DFT results

RuGe(110) in Pm-3m, cubic, 4.3 Å film by DFT (r2SCAN) -> electron work function 4.64 eV
Mg4SeTe3 in P3m1, (11-20) surface, 11.3 Å film by DFT (LDA) (remark: doubtful: it includes the strain energy of another functional's geometry) -> surface energy per unit area 0.43 J/m^2